First-principles data

[DFT-HSE06] diamond cubic Si (Fd-3m), interstitial Y, charge +1, spin 1, about C3v symmetry, nucleus: Si with 4 Si at 2.33 to 2.50 Å and 1 Y at 2.87 Å, 2.87 Å from the atom with the most spin, mean of 3 alike (remark: the ground state is unsure; the isotropic part lacks core polarization): ²⁹Si isotropic hyperfine coupling constant = -2.85 MHz, silicon-29 dipolar hyperfine coupling constant (A∥ − A_iso)/2 = -4.96 MHz